Calculated properties

carbon at the coincidence-lattice interface between the (111) face of Rh and the (001) face of TiN (one solute atom per 1.00 nm², matched at 16:11 surface cells, rotated by 4.3°, TiN strained by 2.4% and -0.8%) was studied in PBEsol (remark: the same calculation in r2SCAN missed its lab check; an idealized interface, with no sites tried inside the TiN), where its solute-induced change in the work of separation per solute atom in the Rice-Wang model, solute on the Rh side after fracture (negative = embrittling) equals 0.14 eV.
CaTiO3 (perovskite, 8 f.u.) with W-for-Ti substitution (×1) and Ca vacancy (×1) (lowest arrangement found, stress-free, space group P1, pseudocubic axes a ≤ b ≤ c) was studied in PBEsol (remark: not checked against measurements), where its lattice parameter a equals 3.804 Å, its b equals 3.807 Å, its c-axis lattice constant equals 3.813 Å and its unit-cell volume per formula unit (V/Z) equals 55.20 Å³.
A C atom (bonded to 3 H and C; one of 3 alike) of intact adsorbed tBuNH2 on clean Ir(111) surface (coverage 0.98 per nm²) was studied in r²SCAN ΔSCF on r²SCAN+rVV10 geometries (remark: not checked against measurements), where its core-level C 1s binding-energy shift (relative to C bonded to 3 H and C in gaseous tBuNH2, after adding the adsorbate-free surface's work function) equals -0.44 eV, its initial-state part of the C 1s shift (relative to C bonded to 3 H and C in gaseous tBuNH2, after adding the adsorbate-free surface's work function) equals 1.72 eV and its final-state (screening) part of the C 1s shift (relative to C bonded to 3 H and C in gaseous tBuNH2, after adding the adsorbate-free surface's work function) equals -2.16 eV.
Ti at an interstitial site in ZB gallium arsenide (charge +1, spin 3/2, about Td symmetry, nucleus: Ti with 4 Ga at 2.63 Å and 6 As at 2.85 Å, part of the defect and with the most spin) was studied in PBEsol on HSE06 geometries (remark: not checked against measurements), where its CQ(⁴⁷Ti) equals 0.00 MHz.